DFT results

| Crystal | Case | Theory | Remark | Result |
|---|---|---|---|---|
| the gas-phase reaction SiF4(PMe3) → SiF4 + PMe3 | - | PBE0-D3(BJ) | not checked against measurements | bond-breaking enthalpy at 298 K 29.4 kJ mol⁻¹; reaction entropy at a temperature of 298 K and a pressure of 1 bar 147 J/(mol K) |
| InGaZnO4 in the amorphous state | Zn atom (bonded to 4 O; 3.62 Å from the defect) at interstitial H (charge -1; as H on metal; nearest metals In at 1.8 Å, In at 1.9 Å, Ga at 3.1 Å, Ga at 3.2 Å and Zn at 3.4 Å) | HSE06 on r2SCAN geometries | such values missed their lab check; a learned potential made the glass; usually not the lowest form at this charge; includes a lasting rearrangement of the glass | C_Q (e²qQ/h) of ⁶⁷Zn 20.7 MHz |
| monoclinic HfO2(010) between TiN(001) electrodes with 3.7 more O per nm² | Hf atom (bonded to 5 O at 1.99 to 2.19 Å and 1 F at 2.02 Å; bonded to the added F; 3.6 Å into the monoclinic HfO2(010) from the electrode's outer plane) at interstitial F (2.6 Å into the monoclinic HfO2(010) from the electrode's outer plane) in a stack | PBEsol ΔSCF on r2SCAN geometries | atoms' shifts narrowly missed their lab check; one small model of the interface; includes a wider rearrangement of the stack; the oxide's binding energies are probably too high | ΔBE (Hf 4f, Fermi-referenced solid minus vacuum-referenced HfF4 gas) -8.82 eV |
| β-Si3N4 | C–P complex (CSi–PSi), charge 0, C1 symmetry, local vibrational mode: the highest of 4, mainly a stretch of N-P | DFT (r2SCAN) | - | isotopic shift in harmonic frequency on replacing ¹⁴N with ¹⁵N at a site 1.54 Å from the defect's P -33.2 cm-1 |
| amorphous In-Zn oxide (In:Zn = 2:1) | H atom (of a hydroxyl; nearest O at 0.976 and 1.90 Å; its O has In at 2.14 Å (which has 6 O), In at 2.17 Å (6 O)) at interstitial H (charge -1; as a hydroxyl; nearest metals In at 2.5 Å, In at 2.8 Å, In at 2.8 Å, In at 3.1 Å and In at 3.4 Å) | LAK on r2SCAN geometries | such values missed their lab check, which had only other elements; a learned potential made the glass; metals trap two of the electrons, and in HSE06 such forms are almost never as stable as charge +1; includes a lasting rearrangement of the glass | C_Q (e²qQ/h) of ²H 0.262 MHz; η (EFG) 0.05 |
| MoO2Br⁻ formation by electron attachment to gas-phase MoO2ClBr with loss of a neutral chlorine atom | - | ωB97M-V//ωB97X-D3(BJ) | not checked against measurements; a ground state's spin is unsure | thermodynamic threshold (T = 0 K) 1.44 eV |
| 4H-SiC | B–B complex (BC–BSi), 4H polytype, charge -1, spin 1/2, on the hexagonal site of Si and the quasi-cubic site of C, about Cs symmetry, nucleus: C with 1 B at 1.70 Å and 3 Si at 1.89 to 1.91 Å, 2.94 Å from the atom with the most spin | r2SCAN on HSE06 geometries | - | local spin population from Voronoi analysis 0.041 electrons |
| α-cristobalite SiO2 cut along the (101) plane and hydroxylated to 4.9 Q³ Si–OH groups per nm² | etch step (*O)2HfF2 + HF(g) + H2O(g) → (*O)HfF3 + *OH + H2O(g) (HF breaking the Hf-O back bond, with H2O as the proton's relay; once the site has reacted with 1 HF; Hf in place of the reacting Si atom; the site also has a dative bond to *OH), 1.63 nm² cell | r2SCAN+rVV10 | the saddle may be that of another motion | zero-point correction to the activation barrier (from an intermediate) 0.01 eV; zero-point energy correction to the TS energy with respect to the isolated reactants 0.19 eV |